First-principles data

HSE06 ΔSCF on r2SCAN+rVV10 geometries gives a surface Hf atom (bonded to 3 O and 3 F, and to O of the adsorbate; 2.7 Å below the adsorbate-free surface's top heavy atom) beside intact adsorbed Mo(CO)6 on am-HfO₂ with a surface F concentration of 6.7 at./nm² (adsorbate coverage of 0.84 per nm²) (remark: its lab check passed, but had no case like this; one small patch, and a learned potential made the glass; the surface is metastable, as it has a lower form; its calibration, in a metal, may not carry over; less sure for a transition metal in a compound) a Hf 4f7/2 binding energy (referenced to the vacuum level of the adsorbate-free surface, calibrated to one measured line) of 22.75 eV.